PBE gives YGa2 (space group P6/mmm) a resistivity times mean free path, ρλ (in the basal plane) of 13.70 10⁻¹⁶ Ω m² and a resistivity times mean free path, ρλ (along c) of 17.95 10⁻¹⁶ Ω m².
PBE gives β-tin elemental silicon (space group I41/amd) a resistivity times mean free path, ρλ (in the basal plane) of 6.252 10⁻¹⁶ Ω m² and a resistivity times mean free path, ρλ (along c) of 6.260 10⁻¹⁶ Ω m².
rev-vdW-DF2 gives trigonal iridium ditelluride a resistivity times mean free path, ρλ (in the basal plane) of 11.08 10⁻¹⁶ Ω m² and a resistivity times mean free path, ρλ (along c) of 19.61 10⁻¹⁶ Ω m².
PBE predicts that strontium digallide (space group P6/mmm) has a resistivity times mean free path, ρλ (in the basal plane) of 17.19 10⁻¹⁶ Ω m² and a resistivity times mean free path, ρλ (along c) of 34.05 10⁻¹⁶ Ω m².
PBEsol predicts that ordered TaAs0.5P0.5 (space group P-6m2) has a resistivity times mean free path, ρλ (in the basal plane) of 69.87 10⁻¹⁶ Ω m², a resistivity times mean free path, ρλ (along c) of 40.04 10⁻¹⁶ Ω m², a Poisson's ratio (Hill average) of 0.243, a longitudinal speed of sound in a polycrystal of 5.553 km/s, a transverse speed of sound in a polycrystal of 3.234 km/s and an elastic Debye temperature of 421.6 K.
PBEsol predicts that W2Mo (space group I4/mmm) has a resistivity times mean free path, ρλ (in the basal plane) of 7.481 10⁻¹⁶ Ω m² and a resistivity times mean free path, ρλ (along c) of 7.328 10⁻¹⁶ Ω m².
PBE predicts that AgIn2 (space group R-3m) has a resistivity times mean free path, ρλ (in the basal plane) of 7.873 10⁻¹⁶ Ω m² and a resistivity times mean free path, ρλ (along c) of 9.918 10⁻¹⁶ Ω m².
PBEsol gives NiAs-type nickel monotelluride (space group P63/mmc) a resistivity times mean free path, ρλ (in the basal plane) of 9.518 10⁻¹⁶ Ω m² and a resistivity times mean free path, ρλ (along c) of 6.299 10⁻¹⁶ Ω m².
PBE predicts that hcp titanium (at p = 16 GPa) has a resistivity times mean free path, ρλ (in the basal plane) of 11.71 10⁻¹⁶ Ω m² and a resistivity times mean free path, ρλ (along c) of 8.458 10⁻¹⁶ Ω m².
PBE predicts that WTiC (space group R3m) has a resistivity times mean free path, ρλ (in the basal plane) of 14.76 10⁻¹⁶ Ω m² and a resistivity times mean free path, ρλ (along c) of 13.33 10⁻¹⁶ Ω m².
LAK gives CuAu-type LiBi a resistivity times mean free path, ρλ (in the basal plane) of 8.800 10⁻¹⁶ Ω m² and a resistivity times mean free path, ρλ (along c) of 16.16 10⁻¹⁶ Ω m².
PBEsol predicts that ordered MoAs0.5P0.5 (space group P-6m2) (lattice fixed to that of Ta2AsP) has a resistivity times mean free path, ρλ (in the basal plane) of 13.54 10⁻¹⁶ Ω m² and a resistivity times mean free path, ρλ (along c) of 9.325 10⁻¹⁶ Ω m².